## tetragonal PbSi7C8 in P-4m2, tetragonal
WC results
remark: doubtful: it includes the strain energy of another functional's geometry
heat of formation: 0.03 eV/atom